Simulation summary

We ran the study of a defect in HSE06 (with r²SCAN+rVV10's lattice and size correction) on Rh on Bi's site in Bi2Se2S (Pnma) and found that its defect's donor level by HSE06, below the conduction-band bottom is 0.78 eV, its defect's acceptor level by HSE06, above the valence-band top is 0.93 eV and its defect's deepest level by HSE06, from the nearer band edge is 0.78 eV. When Na2AgAlP2 (No. 72) is calculated with DD-r²SCANH with spin-orbit coupling, the excess of the least direct gap over the band gap by DD-r2SCANH is 0.00 eV. We ran r2SCAN on a (11-1) slab of Sc2Mn3Ir (No. 12) and found that its work function is 3.76 eV. We ran r²SCAN+rVV10 on TiPt2Cu (P4/mmm) and found that its bulk modulus is 226 GPa.